α-cristobalite SiO2(101) with 4.9 single silanols per nm², reaction Mg-O-H* + Zr(NMe2)4 → Mg-O-Zr(NMe2)3* + HNMe2 (next cycle's ligand exchange; following O-H* + MgCp2 → O-Mg(C5H5)* + CpH and then O-Mg(C5H5)* + H2O → O-Mg(OH)* + CpH; the grafted Mg is bonded to two O and one OH of the surface), 1.63 nm² cell by rev-vdW-DF2//r2SCAN+rVV10 (remark: not checked against measurements; includes a rearrangement of the surface; the starting surface has a lower form) → pre-reaction adsorption energy (negative = energetically favorable) -1.79 eV